First-principles data

According to rMS-RPBEl, ordered Ta0.5Nb2.5S4 in Pm (remark: doubtful: it includes the strain energy of another functional's geometry) has a mixing energy relative to Nb3S4 and Ta3S4 in the P63/m structure of -2.534 meV per atom. According to rMS-RPBEl, ordered Ta1.5Nb1.5S4 in Pm (remark: doubtful: it includes the strain energy of another functional's geometry) has a mixing energy relative to Nb3S4 and Ta3S4 in the P63/m structure of -4.672 meV per atom.